DFT results

## Cu2TlAlSe4 (I-4), Sn substituting for Al, 1 in 4
optB86b-vdW results
calculated HOMO-LUMO gap: 0.000 eV

## trigonal Sn5Ge4Si3 (P3m1), Bi_Si center (next to 3 Ge and 1 Sn), 1 out of 9
vdW-DF2 results
remark: doubtful: it includes the strain energy of another functional's geometry
substitutional energy: 0.0 eV

## monoclinic Ni6Ag2Co3CuSn4 (Cm)
PET-OMat-S (machine-learned potential) results
Voigt–Reuss–Hill shear modulus: 42.24 GPa
Young's modulus (Voigt–Reuss–Hill average): 114.9 GPa
Γ-point frequency of the computational cell's topmost phonon branch: 231.8 cm^-1
ΔE_mix vs. Pm Ni3AgCu2Sn2 and Pm Ni3AgCo2Sn2: 9.430 meV/atom
polycrystalline Poisson's ratio ν (Hill average): 0.360
longitudinal wave velocity of the polycrystalline aggregate: 4.502 km s⁻¹

## tetragonal ordered In0.2Al0.8P (I-4), (100)-oriented surface, 17.5 Å thick film
rMS-RPBEl results
electron affinity χ: 4.0 eV

## tetragonal ScHfN2 (P4/mmm), (110)-oriented surface, 9.0 Å thick film
HSE06 hybrid DFT results
remark: doubtful
work function: 1.7 eV

## monoclinic CdZn2Se2Te (Cm), Cl_Se center (next to 4 Zn), 1 out of 12
DFT (PBEsol) results
remark: doubtful
substitutional energy: 1.0 eV

## tetragonal Zr3Ag5 (P4/mmm), (110)-oriented surface, 9.4 Å thick film
DFT (PBEsol) results
work function: 4.2 eV

## monoclinic RhAsP (P2_1)
HSE12 results
remark: doubtful
direction-averaged hole mass mh (harmonic mean): 0.415 m0

## Pd4Bi3 (I4/mmm), neutral Pd vacancy (14-fold site), 35-atom cell, Pd-rich
DFT (PBEsol) results
ΔEf: 0.4 eV

## Mo7Ag (P4/mmm), neutral Ag-on-Mo antisite (site 3 of 3), 32-atom cell
HSE06 hybrid DFT results
density of states N(E) averaged over approximately EF ± 0.4 eV: 0.646 states/eV per atom

## In2TeSe (P-3m1), sheet, 2 layers
DFT-LDA results
electron affinity χ: 4.8 eV

## α-vanadium pentoxide, Mg_V center, doped with 12.5% magnesium
DFT (PBEsol) results
remark: doubtful: the cell's symmetry or starting geometry may have kept it from a lower structure
total spin moment ms of the cell: 3 μB
maximum local spin moment: 1.694 μB

## orthorhombic Ti2Co3Al (Cmmm), (100)-oriented surface, 8.2 Å thick film
DFT (PBEsol) results
E_surf: 2.2 J/m²

## Cu3AsSe4 (I-42m), Sc substituting for Cu (site 1 of 2), 1 in 12
r2SCAN meta-GGA results
substitutional energy: -2.6 eV

## triclinic Sn3Ge4 (P-1), Tl_Sn center (site 3 of 3), 1 out of 12
HSE06 hybrid DFT results
density of states N(E) averaged over approximately EF ± 0.4 eV: 0.112 states/eV per atom

## trigonal ordered In0.25Ga0.5Al0.25P (P3m1)
HSE06 hybrid DFT results
calculated largest gap near EF: 1.882 eV
calculated HOMO-LUMO gap: 1.882 eV